CdZnGeO₄ (Imma) was studied in GGA-PBEsol, where its harmonic average of the effective mass of holes over crystal directions equals 1.076 m₀.
Al₄AsPSb₂ (P1) was studied in GGA-PBE (remark: doubtful), where its harmonic average of the effective mass of holes over crystal directions equals 0.364 m₀.
double perovskite LiSr₂ReO₆ (Fm3̄m) (+2% [111] uniaxial strain) was studied in GGA-PBEsol (remark: doubtful), where its harmonic average of the effective mass of holes over crystal directions equals 1.554 m₀.
SiGe5N8 (Pm) (-0.75% biaxial strain in the (001) plane) was studied in DFT-LDA (remark: doubtful), where its harmonic average of the effective mass of holes over crystal directions equals 1.453 m₀.
Within GGA-PBEsol, Hg₂HfSe₄ (I4̄) is found to have a harmonic average of the effective mass of holes over crystal directions of 0.911 m₀.
CdZnP₂S₆ (C2) (under biaxial strain of -2% in the (001) plane) was studied in PBE+D3(BJ), where its harmonic average of the effective mass of holes over crystal directions equals 0.784 m₀, its elastic strain energy equals 7.902 meV/atom and its average in-plane stress (tensile positive) equals -3.035 GPa.
A sheet of HfZrSn4S12 (+2% uniaxial strain along a shortest lattice vector) was studied in GGA-PBE, where its harmonic average of the effective mass of holes over crystal directions equals 0.419 m₀, its elastic strain energy equals 3.007 meV/atom and its σ_2D (uniaxial, tensile positive) equals 1.291 N/m.
HfNF (F-43m) was studied in GGA-PBEsol (remark: doubtful), where its harmonic average of the effective mass of holes over crystal directions equals 1.281 m₀.
SiC₃O₈ (C2) was studied in GGA-PBEsol, where its harmonic average of the effective mass of holes over crystal directions equals 1.788 m₀.
Within RPBE, thenardite (Na₂SO₄) (under biaxial strain of +3% in the (001) plane) (remark: doubtful) is found to have a harmonic average of the effective mass of holes over crystal directions of 6.022 m₀.
ZnSn₂O₅ (Cmcm) was studied in LAK (remark: doubtful), where its harmonic average of the effective mass of holes over crystal directions equals 1.255 m₀.
MgCdZn2O4 (P-42m) was studied in GGA-PBEsol, where its harmonic average of the effective mass of holes over crystal directions equals 0.440 m₀.
ScAlN₂ (Cm) (+3% [001] uniaxial strain) was studied in GGA-PBEsol (remark: doubtful), where its harmonic average of the effective mass of holes over crystal directions equals 2.551 m₀.
SnSiO₄ (P2₁/c) (under biaxial strain of +1.2% in the (001) plane) was studied in r²SCAN, where its harmonic average of the effective mass of holes over crystal directions equals 1.472 m₀, its elastic strain energy equals 3.324 meV/atom and its average in-plane stress (tensile positive) equals 4.921 GPa.
Within GFN1-xTB (tight binding), Ge₅Si₉ (Cm) (shear strain of +3.6% between the [001] and [010] directions) (remark: doubtful: the gap is so narrow that the bands may be inverted) is found to have a harmonic average of the effective mass of holes over crystal directions of 0.254 m₀.
Within DFT-LDA, Y₄AsO₄Cl (P2/m) (+1% [010] uniaxial strain) is found to have a harmonic average of the effective mass of holes over crystal directions of 0.702 m₀, an elastic strain energy of 0.784 meV/atom and a uniaxial stress σ (positive in tension) of 1.552 GPa.
A 2D form of HfZrSe₄ (uniaxially strained by +1% along a shortest lattice vector) was studied in rVV10, where its harmonic average of the effective mass of holes over crystal directions equals 0.159 m₀.
Within GGA-PBEsol, KSrCO₃F (P6̄m2) (+0.75% [0001] uniaxial strain) (remark: doubtful) is found to have a harmonic average of the effective mass of holes over crystal directions of 1.790 m₀.
Within GLLB-SC, Sb2SSeTe (R3m) (+1.5% biaxial strain in the (0001) plane, other dimensions held) (remark: doubtful) is found to have a harmonic average of the effective mass of holes over crystal directions of 0.243 m₀.
Within LAK, MgSnO2 (Imma) (remark: doubtful) is found to have a harmonic average of the effective mass of holes over crystal directions of 0.491 m₀.
Within GGA-PBEsol, YSc₂In₃N₆ (P3m1) (under biaxial strain of +1% in the (0001) plane) (remark: doubtful) is found to have a harmonic average of the effective mass of holes over crystal directions of 0.697 m₀.
Within GGA-PBE, TaNbO5 (Pm) (+3% uniaxial strain along [001], other dimensions held) (remark: doubtful) is found to have a harmonic average of the effective mass of holes over crystal directions of 2.208 m₀.
Within r²SCAN, Cs₂FCl (R3̄m) (remark: doubtful) is found to have a harmonic average of the effective mass of holes over crystal directions of 2.917 m₀.
Within DFT-LDA, CdZnCl₂Br₂ (Cm) (biaxially strained by +3% in the (100) plane, cell otherwise fixed) (remark: doubtful) is found to have a harmonic average of the effective mass of holes over crystal directions of 1.512 m₀.
Al₃SbAs₂ (P3m1) was studied in GGA-PBE, where its harmonic average of the effective mass of holes over crystal directions equals 0.231 m₀, its G_VRH equals 35.09 GPa, its modulus of elasticity (Hill average) equals 87.98 GPa, its elastic stiffness c11 equals 111.5 GPa and its elastic stiffness c12 equals 35.48 GPa.
Within revTPSS, KCa₄AsO₃ (P6̄m2) is found to have a harmonic average of the effective mass of holes over crystal directions of 2.223 m₀.
Sn₃GeO₈ (Pmmm) (biaxially strained by -1.5% in the (001) plane, cell otherwise fixed) was studied in GGA-PBEsol, where its harmonic average of the effective mass of holes over crystal directions equals 1.502 m₀ and its average in-plane stress (tensile positive) equals -9.435 GPa.
Within GGA-PBE, HfTiSn₂O₈ (P3m1) (+1% [0001] uniaxial strain) (remark: doubtful) is found to have a harmonic average of the effective mass of holes over crystal directions of 3.760 m₀.
Within GGA-PBEsol, Pb₂TiSnO₆ (I4mm) (under biaxial strain of -0.8% in the (001) plane) is found to have a harmonic average of the effective mass of holes over crystal directions of 0.587 m₀, an elastic strain energy of 1.413 meV/atom and an average in-plane stress (tensile positive) of -2.051 GPa.
Mg₅S₃Te₂ (I4̄m2) was studied in GGA-PBE, where its harmonic average of the effective mass of holes over crystal directions equals 0.723 m₀.
Within GGA-PBEsol, Sc2InAlO6 (P-6m2) is found to have a harmonic average of the effective mass of holes over crystal directions of 1.277 m₀.
La₂NF₂Br (P6̄m2) was studied in WC, where its harmonic average of the effective mass of holes over crystal directions equals 2.427 m₀.